DFT-PBEsol gives a neutral Pd vacancy (next to 10 Pd and 2 Pt) in PtPd8 (I4/mmm) (27-atom cell) a near-Fermi-level density of states (DOS, window half-width ≈ 0.4 eV) of 1.659 states/eV per atom. DFT-r2SCAN gives MgZr2In (100) (#139) (8.7 Å slab) a surface formation energy of 1.45 J m⁻². In experiments on ErCuAl (P-62m), the saturation moment per atom is 2.42 μB (Fe2P type, printed per rare-earth atom). LDA+U gives ErCuAl (P-62m) a total magnetic moment per atom of 1.01 Bohr magnetons per atom. DFT-r2SCAN predicts that a neutral Au vacancy (13-fold site) in NiAu3 (P4/mmm) (32-atom cell, Au-rich) has a defect formation enthalpy ΔHf of 1.19 eV.